r2SCAN gives NdPdP (space group P63/mmc) a mean Bader effective charge QB of Nd of 1.70 e, a mean Bader effective charge QB of Pd of -0.65 e and a mean Bader effective charge QB of P of -1.05 e.
r2SCAN gives BaAg2In (space group P6_3/mmc, No. 194) a mean Bader effective charge QB of Ba of 1.27 e, a mean Bader effective charge QB of Ag of -0.57 e and a mean Bader effective charge QB of In of -0.14 e.
r²SCAN+rVV10 predicts that NH4HS2O7 (space group P21/c) has a mean Bader effective charge QB of N of -1.15 e, a mean Bader effective charge QB of H of 0.54 e, a mean Bader effective charge QB of S of 3.96 e and a mean Bader effective charge QB of O of -1.36 e.
r²SCAN+U gives rubidium vanadium(III) pyrophosphate (space group P2_1/c, No. 14) a mean Bader effective charge QB of Rb of 0.90 e, a mean Bader effective charge QB of V of 2.09 e, a mean Bader effective charge QB of P of 3.88 e and a mean Bader effective charge QB of O of -1.54 e.
r²SCAN+rVV10 predicts that C8H12CdN6S4 (space group P2_1/c, No. 14) has a mean Bader effective charge QB of Cd of 1.20 e, a mean Bader effective charge QB of C of 0.42 e, a mean Bader effective charge QB of N of -1.31 e, a mean Bader effective charge QB of H of 0.23 e and a mean Bader effective charge QB of S of 0.14 e.
r²SCAN+rVV10 gives C8H6BrCl3O (space group P-1, No. 2) a mean Bader effective charge QB of C of 0.18 e, a mean Bader effective charge QB of H of 0.09 e, a mean Bader effective charge QB of O of -1.15 e, a mean Bader effective charge QB of Br of -0.16 e and a mean Bader effective charge QB of Cl of -0.22 e.
r2SCAN gives Cu4Ag2Au5 (space group C2/m, No. 12) a mean Bader effective charge QB of Cu of 0.32 e, a mean Bader effective charge QB of Ag of 0.12 e and a mean Bader effective charge QB of Au of -0.30 e.
r²SCAN+U predicts that FeV6Sb3O24 (space group R3, No. 146) has a mean Bader effective charge QB of Fe of 2.06 e, a mean Bader effective charge QB of V of 2.34 e, a mean Bader effective charge QB of Sb of 3.21 e and a mean Bader effective charge QB of O of -1.07 e.
r2SCAN gives Ag2AuZn3 (space group Fmmm, No. 69) a mean Bader effective charge QB of Ag of -0.06 e, a mean Bader effective charge QB of Au of -0.64 e and a mean Bader effective charge QB of Zn of 0.25 e.
r2SCAN predicts that ZnSn2F6 (space group P2_1/c, No. 14) has a mean Bader effective charge QB of Zn of 1.51 e, a mean Bader effective charge QB of Sn of 1.59 e and a mean Bader effective charge QB of F of -0.78 e.
r2SCAN gives La2Ru12Si7 (space group P-6, No. 174) a mean Bader effective charge QB of La of 1.53 e, a mean Bader effective charge QB of Ru of -0.60 e and a mean Bader effective charge QB of Si of 0.59 e.
r2SCAN gives NaCrP2S7 (space group C2, No. 5) a mean Bader effective charge QB of Na of 0.91 e, a mean Bader effective charge QB of Cr of 1.42 e, a mean Bader effective charge QB of P of 1.60 e and a mean Bader effective charge QB of S of -0.79 e.
r2SCAN predicts that Hf4ZrMo (space group C2/m, No. 12) has a mean Bader effective charge QB of Hf of 0.32 e, a mean Bader effective charge QB of Zr of 0.41 e and a mean Bader effective charge QB of Mo of -1.69 e.
r2SCAN predicts that Nd2Zn6Ge3 (space group P-62m, No. 189) has a mean Bader effective charge QB of Nd of 1.47 e, a mean Bader effective charge QB of Zn of 0.03 e and a mean Bader effective charge QB of Ge of -1.03 e.
r2SCAN gives BaMg2In2 (space group P4/nmm, No. 129) a mean Bader effective charge QB of Ba of 1.20 e, a mean Bader effective charge QB of Mg of 1.25 e and a mean Bader effective charge QB of In of -1.85 e.
r2SCAN predicts that Ba3CuIn (space group C2/m, No. 12) has a mean Bader effective charge QB of Ba of 0.89 e, a mean Bader effective charge QB of Cu of -0.94 e and a mean Bader effective charge QB of In of -1.64 e.
r2SCAN gives MgRuSi4 (space group I4/mcm, No. 140) a mean Bader effective charge QB of Mg of 1.62 e, a mean Bader effective charge QB of Ru of -1.31 e and a mean Bader effective charge QB of Si of -0.08 e.
r2SCAN gives Ba2CdZnAs2F2 (space group P-4m2, No. 115) a mean Bader effective charge QB of Ba of 1.57 e, a mean Bader effective charge QB of Cd of 0.45 e, a mean Bader effective charge QB of Zn of 0.49 e, a mean Bader effective charge QB of As of -1.18 e and a mean Bader effective charge QB of F of -0.86 e.
r²SCAN+U predicts that CaLa2Fe3O9 (space group Pnma, No. 62) has a mean Bader effective charge QB of Ca of 1.62 e, a mean Bader effective charge QB of La of 2.16 e, a mean Bader effective charge QB of Fe of 1.91 e and a mean Bader effective charge QB of O of -1.30 e.
r2SCAN predicts that CuAu4Al2 (space group R-3m, No. 166) has a mean Bader effective charge QB of Cu of 0.29 e, a mean Bader effective charge QB of Au of -1.08 e and a mean Bader effective charge QB of Al of 2.01 e.
r2SCAN predicts that Zr2Ta4C3P3 (space group C2/c, No. 15) has a mean Bader effective charge QB of Zr of 1.78 e, a mean Bader effective charge QB of Ta of 1.68 e, a mean Bader effective charge QB of C of -2.02 e and a mean Bader effective charge QB of P of -1.41 e.
r2SCAN predicts that K3Sb4O10(BO3) (space group P-1) has a mean Bader effective charge QB of K of 0.88 e, a mean Bader effective charge QB of Sb of 3.10 e, a mean Bader effective charge QB of B of 2.43 e and a mean Bader effective charge QB of O of -1.34 e.
r²SCAN+U gives Sr2YFe2GaO7 (space group Cc, No. 9) a mean Bader effective charge QB of Sr of 1.60 e, a mean Bader effective charge QB of Y of 2.20 e, a mean Bader effective charge QB of Fe of 1.35 e, a mean Bader effective charge QB of Ga of 1.86 e and a mean Bader effective charge QB of O of -1.42 e.
r2SCAN gives Ca2Pt5P2 (space group P4/mmm) a mean Bader effective charge QB of Ca of 1.41 e, a mean Bader effective charge QB of Pt of -0.52 e and a mean Bader effective charge QB of P of -0.10 e.
r²SCAN+U predicts that CsRb2UO4 (space group C2/m, No. 12) has a mean Bader effective charge QB of Cs of 0.81 e, a mean Bader effective charge QB of Rb of 0.82 e, a mean Bader effective charge QB of U of 2.72 e and a mean Bader effective charge QB of O of -1.29 e.
r2SCAN predicts that Ag8Cr3O12I2 (space group P63/m) has a mean Bader effective charge QB of Ag of 0.67 e, a mean Bader effective charge QB of Cr of 2.15 e, a mean Bader effective charge QB of I of -0.24 e and a mean Bader effective charge QB of O of -0.94 e.
r²SCAN+rVV10 gives Rb3CmP2S8 (space group P21) a mean Bader effective charge QB of Rb of 0.84 e, a ⟨q_Bader⟩(Cm) of 1.89 e, a mean Bader effective charge QB of P of 1.63 e and a mean Bader effective charge QB of S of -0.96 e.
r2SCAN gives In4Ga5 (space group I4/mmm, No. 139) a mean Bader effective charge QB of In of 0.12 e and a mean Bader effective charge QB of Ga of -0.10 e.
r²SCAN+U gives Na2BaCrO4 (space group I-42m, No. 121) a mean Bader effective charge QB of Na of 0.86 e, a mean Bader effective charge QB of Ba of 1.56 e, a mean Bader effective charge QB of Cr of 1.94 e and a mean Bader effective charge QB of O of -1.31 e.
r2SCAN predicts that Ni4RhAl5 (space group P4/mmm, No. 123) has a mean Bader effective charge QB of Ni of -1.84 e, a mean Bader effective charge QB of Rh of -2.21 e and a mean Bader effective charge QB of Al of 1.91 e.
r2SCAN predicts that SrPd3P (space group P4mm, No. 99) has a mean Bader effective charge QB of Sr of 1.44 e, a mean Bader effective charge QB of Pd of -0.39 e and a mean Bader effective charge QB of P of -0.27 e.
r2SCAN gives LiLaMg2Ge2 (space group P-3m1) a mean Bader effective charge QB of Li of 0.85 e, a mean Bader effective charge QB of La of 1.52 e, a mean Bader effective charge QB of Mg of 1.49 e and a mean Bader effective charge QB of Ge of -2.67 e.